Within RPBE ΔSCF on r²SCAN+rVV10 geometries, a Mo atom (in F4Mo; bonded to 4 F, and to 2 O of the surface) of reacted MoF6 (split into F4Mo (on Mo and O) and 2 × F (on Mo)) on Mo(110)-(2×1) with 0.5 ML of O in threefold hollow sites (at a coverage of 0.89/nm²) (remark: its lab check passed, but had no case like this; other products may be lower; less sure for a transition metal in a compound) is found to have a core-level Mo 3d5/2 binding energy (from the Fermi level, calibrated to one measured line) of 230.44 eV and a core-level Mo 3d5/2 binding-energy shift (relative to the substrate's own line) of 2.54 eV.